[r²SCAN on HSE06 geometries] monoclinic ZrO2 (P21/c), In substituting for Zr, charge +1, spin 1, about C1 symmetry, nucleus: O with 2 Zr at 2.08 to 2.13 Å and 1 O at 2.32 Å, 2.98 Å from the atom with the most spin (remark: a lower, rearranged state exists; in a test radical the isotropic part was over 25% off the all-electron value): isotropic ¹⁷O hyperfine coupling a = -39.7 MHz, axial ¹⁷O hyperfine coupling b (A∥ = a + 2b) = -45.7 MHz
[DD-PBE0 on HSE06 geometries] monoclinic HfO2 (P21/c), Ca on Hf's site next to Zr on Hf's site, charge -1, spin 1/2, about C1 symmetry, nucleus: O with 2 Hf at 2.04 to 2.12 Å, 1 O at 2.13 Å and 1 Ca at 2.36 Å, with the most spin (remark: this charge is never the stable one): isotropic ¹⁷O hyperfine coupling a = -42.5 MHz, axial ¹⁷O hyperfine coupling b (A∥ = a + 2b) = -97.0 MHz, quadrupole coupling eQVzz/h of ¹⁷O = -10.6 MHz, net spin on the atom (in its Voronoi cell) = 0.610 electrons
[r²SCAN on HSE06 geometries] ordered Hf0.5Zr0.5O2 (Pc), H in an interstitial position complexed with Ti substituting for Hf, polar orthorhombic phase, Hf and Zr in alternate (001) planes, charge -2, spin 1/2, about C1 symmetry, nucleus: O with 1 Hf at 2.02 Å, 1 Ti at 2.12 Å and 1 Zr at 2.13 Å, 2.12 Å from the atom with the most spin (remark: in a test radical the isotropic part was over 25% off the all-electron value): isotropic ¹⁷O hyperfine coupling a = -0.43 MHz, axial ¹⁷O hyperfine coupling b (A∥ = a + 2b) = -2.01 MHz
[HSE06] hexagonal La2O3 (P-3m1), F on O's site next to Zr on La's site, charge +1, spin 1/2, on the O site with 6 La at a mean 2.73 Å, about C1 symmetry, nucleus: O with 1 Zr at 2.16 Å and 3 La at 2.49 to 2.64 Å, 2.16 Å from the atom with the most spin: isotropic ¹⁷O hyperfine coupling a = -14.5 MHz, axial ¹⁷O hyperfine coupling b (A∥ = a + 2b) = -1.78 MHz, quadrupole coupling eQVzz/h of ¹⁷O = -0.69 MHz, field-gradient asymmetry η = 0.54, net spin on the atom (in its Voronoi cell) = 0.020 electrons, net s spin on the atom (in its PAW sphere) = 0.002 electrons
[DD-PBE0 on HSE06 geometries] β-Ga2O3, In substituting for Ga complexed with Fe substituting for Ga, charge 0, spin 5/2, on the Ga site with 6 O at a mean 2.00 Å and the Ga site with 6 O at a mean 2.00 Å, about C1 symmetry, nucleus: O with 2 Ga at 1.84 Å and 1 Fe at 1.97 Å, 1.97 Å from the atom with the most spin: isotropic ¹⁷O hyperfine coupling a = -15.8 MHz, axial ¹⁷O hyperfine coupling b (A∥ = a + 2b) = -1.94 MHz, quadrupole coupling eQVzz/h of ¹⁷O = 6.01 MHz, net spin on the atom (in its Voronoi cell) = 0.103 electrons
[HSE06] MgO (Fm-3m), Pt on Mg's site, charge +1, spin 1/2, about D4h symmetry, nucleus: O with 1 Pt at 2.06 Å and 5 Mg at 2.13 to 2.18 Å, 2.06 Å from the atom with the most spin, mean of 4 alike: isotropic ¹⁷O hyperfine coupling a = -8.68 MHz, axial ¹⁷O hyperfine coupling b (A∥ = a + 2b) = -2.76 MHz, quadrupole coupling eQVzz/h of ¹⁷O = -6.28 MHz, field-gradient asymmetry η = 0.01, net spin on the atom (in its Voronoi cell) = 0.011 electrons, net s spin on the atom (in its PAW sphere) = 0.001 electrons
[DD-PBE0 on HSE06 geometries] zincite (ZnO), Na substituting for Zn complexed with N substituting for O, charge -1, spin 1/2, about C3v symmetry, nucleus: O with 3 Zn at 1.91 to 1.92 Å and 1 Na at 2.17 Å, 3.6 Å from the atom with the most spin, mean of 3 alike: isotropic ¹⁷O hyperfine coupling a = -0.66 MHz, axial ¹⁷O hyperfine coupling b (A∥ = a + 2b) = -0.83 MHz, quadrupole coupling eQVzz/h of ¹⁷O = 3.93 MHz, net spin on the atom (in its Voronoi cell) = 0.003 electrons
[r²SCAN on HSE06 geometries] ZrSiO4 (I41/amd), La on Zr's site next to N on O's site, charge 0, spin 1, about Cs symmetry, nucleus: O with 1 Si at 1.58 Å, 1 Zr at 2.15 Å and 1 La at 2.47 Å, 2.67 Å from the atom with the most spin (remark: the ground state is unsure; in a test radical the isotropic part was over 25% off the all-electron value): isotropic ¹⁷O hyperfine coupling a = -1.42 MHz, axial ¹⁷O hyperfine coupling b (A∥ = a + 2b) = -2.00 MHz
[HSE06] rutile SnO2 (P42/mnm), N on O's site next to N on O's site, charge 0, spin 1, about C2h symmetry, nucleus: O with 3 Sn at 2.06 to 2.08 Å, 2.92 Å from the atom with the most spin, mean of 4 alike: isotropic ¹⁷O hyperfine coupling a = -1.59 MHz, axial ¹⁷O hyperfine coupling b (A∥ = a + 2b) = -1.79 MHz, quadrupole coupling eQVzz/h of ¹⁷O = 6.34 MHz, field-gradient asymmetry η = 0.11, net spin on the atom (in its Voronoi cell) = 0.020 electrons, net s spin on the atom (in its PAW sphere) = 0.001 electrons
[PBEsol on HSE06 geometries] alpha-Al2O3, Ir substituting for Al, charge +2, spin 1, about C1 symmetry, nucleus: O with 3 Al at 1.91 to 2.12 Å and 1 Ir at 1.96 Å, 1.96 Å from the atom with the most spin: isotropic ¹⁷O hyperfine coupling a = -2.60 MHz, axial ¹⁷O hyperfine coupling b (A∥ = a + 2b) = -6.45 MHz, quadrupole coupling eQVzz/h of ¹⁷O = -4.25 MHz, net spin on the atom (in its Voronoi cell) = 0.077 electrons
[PBEsol on HSE06 geometries] alpha-quartz GeO2, Al substituting for Ge complexed with Al substituting for Ge, charge -1, spin 1/2, about C1 symmetry, nucleus: O with 1 Ge at 1.71 Å and 1 Al at 1.73 Å, 2.73 Å from the atom with the most spin: isotropic ¹⁷O hyperfine coupling a = -6.34 MHz, axial ¹⁷O hyperfine coupling b (A∥ = a + 2b) = -17.2 MHz, quadrupole coupling eQVzz/h of ¹⁷O = -5.37 MHz, net spin on the atom (in its Voronoi cell) = 0.111 electrons
[r²SCAN on HSE06 geometries] low quartz (SiO2), Cd substituting for Si, charge +1, spin 3/2, about C1 symmetry, nucleus: O with 1 Si at 1.67 Å, with the most spin (remark: a lower, rearranged state exists; in a test radical the isotropic part was over 25% off the all-electron value): isotropic ¹⁷O hyperfine coupling a = -43.0 MHz, axial ¹⁷O hyperfine coupling b (A∥ = a + 2b) = -39.9 MHz
[r²SCAN on HSE06 geometries] cubic Y2O3, Hf substituting for Y complexed with Al substituting for Y, charge 0, spin 1/2, on the Y site with 6 O at a mean 2.28 Å and the Y site with 6 O at a mean 2.28 Å, about C1 symmetry, nucleus: O with 1 Hf at 2.08 Å and 3 Y at 2.27 to 2.33 Å, 4.16 Å from the atom with the most spin (remark: in a test radical the isotropic part was over 25% off the all-electron value): isotropic ¹⁷O hyperfine coupling a = -16.2 MHz, axial ¹⁷O hyperfine coupling b (A∥ = a + 2b) = -2.72 MHz
[PBEsol on HSE06 geometries] rutile TiO2 (P42/mnm), Pt on Ti's site, charge -1, spin 1/2, about D2h symmetry, nucleus: O with 2 Ti at 1.87 to 1.88 Å and 1 Pt at 2.08 Å, 2.08 Å from the atom with the most spin, mean of 2 alike: isotropic ¹⁷O hyperfine coupling a = -62.5 MHz, axial ¹⁷O hyperfine coupling b (A∥ = a + 2b) = -3.79 MHz, quadrupole coupling eQVzz/h of ¹⁷O = -5.03 MHz, net spin on the atom (in its Voronoi cell) = 0.044 electrons